formula, symmetry, functional, remark, top optical phonon [cm⁻¹]
As1 Bi1 La6 P4, "C2/m, No. 12", MACE-MPA-0 (machine-learned potential), without LO-TO splitting, 241
Ag4 Li1 Sc5, "P4/mmm, No. 123", DFT (PBEsol), without LO-TO splitting, 370